Simulation summary

Y-doped wurtzite Al0.75Sc0.25N with Y on 8.33% of cation sites, (0001) film at -1% biaxial strain, one quasi-random Al32Sc12Y4N48 cell by r2SCAN+rVV10 (remark: this method missed its lab check) → thickness coupling coefficient kt² 14.1 %
lithium- and titanium-codoped wurtzite AlN, with 2.08% and 4.17% of cation sites occupied, respectively, stress-free, one quasi-random Al45Ti2LiN48 cell by r2SCAN+rVV10 (remark: this method missed its lab check) → thickness coupling coefficient kt² 8.0 %
lithium- and gallium-codoped wurtzite ZnO, with 8.33% and 8.33% of cation sites occupied, respectively, stress-free, one quasi-random Zn40Li4Ga4O48 cell by r2SCAN+rVV10 (remark: not checked against measurements) → thickness coupling coefficient kt² 9.5 %
gallium- and lutetium-codoped wurtzite AlN, with 4.17% and 4.17% of cation sites occupied, respectively, stress-free, one quasi-random Al44Ga2Lu2N48 cell by r2SCAN (remark: the same calculation in r2SCAN+rVV10 missed its lab check) → thickness coupling coefficient kt² 6.8 %